Computed values

Within r2SCAN meta-GGA, an O atom (bonded to 4 Zn; 2.97 Å from the defect) at an O vacancy (charge 0; the missing O was bonded to 4 Zn; nearest metals Zn at 1.2 Å, Zn at 1.5 Å, Zn at 2.6 Å, Zn at 3.0 Å and Zn at 3.0 Å) in amorphous ternary oxide containing indium and zinc in a mole ratio of 1 to 3 (remark: not checked against measurements; a learned potential made the glass; it may ionize in a larger cell; includes a lasting rearrangement of the glass; with the core hole its sign may differ) is found to have an initial-state ΔBE(O 1s) vs. the O mean in the defect-free film of -0.25 eV and an initial-state contribution to the O 1s binding energy shift, referenced to the same atom with no defect present of 0.20 eV. Within r2SCAN meta-GGA, an O atom (bonded to 1 Ga and 3 Zn; 3.68 Å from the defect) at interstitial H (charge +1; as a hydroxyl; nearest metals Ga at 2.3 Å, In at 2.6 Å, Ga at 2.8 Å, Ga at 2.8 Å and Ga at 2.9 Å) in a-InGaZnO (In:Ga:Zn = 1:2:1) (remark: not checked against measurements; a learned potential made the glass; without the cell's charged background, about 0.2 eV higher per unit of positive charge; with the core hole its sign may differ) is found to have an initial-state ΔBE(O 1s) vs. the O mean in the defect-free film of 0.93 eV and an initial-state contribution to the O 1s binding energy shift, referenced to the same atom with no defect present of 0.61 eV. An O atom (of a hydroxyl; neighbours Ga at 1.97 Å (which has 5 O), Ga at 1.97 Å (5 O); H at 0.974 Å; 0.97 Å from the defect) at interstitial H (charge +1; as a hydroxyl; nearest metals Ga at 2.4 Å, Ga at 2.5 Å, Ga at 2.9 Å, Ga at 2.9 Å and In at 3.4 Å) in a-InGaZnO (In:Ga:Zn = 2:3:1) was studied in r2SCAN meta-GGA (remark: not checked against measurements; a learned potential made the glass; without the cell's charged background, about 0.2 eV higher per unit of positive charge; with the core hole its sign may differ), where its initial-state ΔBE(O 1s) vs. the O mean in the defect-free film equals 0.78 eV and its initial-state contribution to the O 1s binding energy shift, referenced to the same atom with no defect present equals 0.66 eV. An O atom (neighbours Zn at 1.91 Å (which has 4 O), Zn at 1.93 Å (4 O), Zn at 1.96 Å (4 O); 3.11 Å from the defect) at an O vacancy (charge +2; the missing O was bonded to 2 In and 2 Zn; nearest metals Zn at 1.8 Å, In at 2.6 Å, Zn at 2.6 Å, In at 2.7 Å and In at 3.4 Å) in a-InGaZnO (In:Ga:Zn = 2:1:3) was studied in r2SCAN meta-GGA (remark: not checked against measurements; a learned potential made the glass; includes a lasting rearrangement of the glass; without the cell's charged background, about 0.2 eV higher per unit of positive charge; with the core hole its sign may differ), where its initial-state ΔBE(O 1s) vs. the O mean in the defect-free film equals -0.58 eV and its initial-state contribution to the O 1s binding energy shift, referenced to the same atom with no defect present equals -0.63 eV.